Computed values

* Ni2Ir2S5 (C2/c): r2SCAN+rVV10 average volume per atom 15.8 Å³ per atom
* Au3Cs2 (Immm): r2SCAN meta-GGA εd of occupied Au states -4.05 eV
* Pt2Co7B (Cmcm), double counting: fixed, bands: pbesol, kelvin: 600: PBEsol+DMFT at 600 K with a fixed double counting magnetic-ion contribution to the states at the poorer edge of the DMFT gap (0 if there is no gap or a wide band sets it) 0.00 %, mean persistent Co moment (DMFT) 1.02 Bohr magnetons
* Cr2VTe3 (P63/mcm): r2SCAN+rVV10 average volume per atom 23.1 Å³ per atom
* Be6AsP3 (I41md): r2SCAN meta-GGA net magnetic moment μ 0.00 Bohr magnetons per atom
* Ga3La5Ba (P4bm): r2SCAN meta-GGA (remark: the magnetic order is undecided) highest magnetic moment on any atom 0.22 Bohr magnetons, magnetisation μ0M 0.02 T, abs((N_↑ − N_↓)/(N_↑ + N_↓)) at EF 4 %
* Ir2CrTi (I4/mmm): r2SCAN meta-GGA net magnetic moment μ 0.00 Bohr magnetons per atom
* NbAlInTe5 (R3m): r2SCAN+rVV10 (remark: the magnetic order is undecided) highest magnetic moment on any atom 0.90 Bohr magnetons, magnetisation μ0M 0.05 T, abs((N_↑ − N_↓)/(N_↑ + N_↓)) at EF 47 %, energy advantage of parallel spin alignment over the best alternative arrangement 0.0 meV per magnetic atom
* SnMnIr2 (P4/mmm): r2SCAN meta-GGA formation enthalpy -0.30 eV per atom
* TaHf3PaCa3O14 (R-3m): r2SCAN meta-GGA net magnetic moment μ 0.00 Bohr magnetons per atom
* IrNiBaRbO6 (R-3m): r2SCAN meta-GGA calculated energy gap 0.60 eV
* Th3Sc2Be3O12 (Ia-3d): r2SCAN meta-GGA formation enthalpy -3.58 eV per atom
* ZnLiGe3 (Pmc21): r2SCAN meta-GGA theoretical density 5.04 g/cm³, decomposition energy (negative if stable) 116 meV/atom, cohesion energy 2.98 eV per atom, electronic density of states at the Fermi level N(EF) 0.29 per eV per atom
* orthorhombic chromium monoboride (131) surface: r2SCAN meta-GGA workfunction 4.20 eV [experimental value: CrB (Cmcm): work function 3.03 eV (298 K)]
* Rh4FeCuO8 (F-43m): r2SCAN+U calculated energy gap 0.78 eV
* MnScSi (P-62m), double counting: fixed, kelvin: 600: PBEsol+DMFT at 600 K with a fixed double counting, paramagnetic DMFT gap in the paramagnetic phase 0.0 eV, largest PM-state long-lived site magnetic moment along one axis calculated with DMFT 2.70 Bohr magnetons, maximum DMFT instantaneous local moment √⟨m_z²⟩ 3.11 Bohr magnetons
* chromium orthovanadate (Pmn21): r2SCAN+U theoretical density 4.65 g/cm³
* Mn3O2Te (011) surface (Ibam): r2SCAN meta-GGA surface energy σ 0.16 J/m^2
* GaIr2Fe2Mn3 (P-4m2): r2SCAN meta-GGA highest magnetic moment on any atom 3.65 Bohr magnetons, magnetisation μ0M 0.26 T, abs((N_↑ − N_↓)/(N_↑ + N_↓)) at EF 46 %
* CuAsTeSe (P3m1): r2SCAN+rVV10 average volume per atom 23.1 Å³ per atom
* ReTiCa2O6 (P-1): HSE06 hybrid DFT calculated energy gap 1.85 eV
* MoPtMgO6 (P-1): r2SCAN meta-GGA formation enthalpy -1.85 eV per atom
* Hg4Po3Te (P3121), (10-11) surface: r2SCAN+rVV10 surface energy σ 0.32 J/m^2
* W5Nb3Mg2 (Cmcm): r2SCAN meta-GGA net magnetic moment μ 0.00 Bohr magnetons per atom
* AlFeCu2O5 (P-1): r2SCAN+U formation enthalpy -1.72 eV per atom
* Li5NbO4 (Pnma): r2SCAN meta-GGA average volume per atom 9.0 Å³ per atom
* IrSr2O5 (P21/c), double counting: following, kelvin: 600: r2SCAN+DMFT at 600 K, paramagnetic DMFT gap in the paramagnetic phase 0.0 eV, largest PM-state long-lived site magnetic moment along one axis calculated with DMFT 1.82 Bohr magnetons, maximum DMFT instantaneous local moment √⟨m_z²⟩ 2.25 Bohr magnetons
* InAuMgS2 (P4mm): r2SCAN+rVV10 theoretical density 5.99 g/cm³, decomposition energy (negative if stable) 196 meV/atom, cohesion energy 3.67 eV per atom
* CrMnCeSrO6 (Pc): r2SCAN+U highest magnetic moment on any atom 3.29 Bohr magnetons, magnetisation μ0M 0.00 T, energy advantage of parallel spin alignment over the best alternative arrangement -12.6 meV per magnetic atom
* copper(II) titanate (P-1): r2SCAN+U highest magnetic moment on any atom 0.66 Bohr magnetons, magnetisation μ0M 0.00 T
* FeMoF6 (R-3): r2SCAN+U net magnetic moment μ 0.25 Bohr magnetons per atom
* Rb3Sb2I6Br3 (P-3m1): r2SCAN+rVV10 net magnetic moment μ 0.00 Bohr magnetons per atom